First-principles data

* S-bridged dimer NC-Si-S-Si-F (ε = −2%): DFT-PBE strain and crowding energy E_strain+crowding 0.86 eV per dimer
* CsO8ScW2 [P-3m1, No. 164]: DFT-r2SCAN theoretical density 4.65 g/cm^3, decomposition energy (negative if stable) 5 meV per atom, cohesive energy (E_coh) 6.32 eV atom⁻¹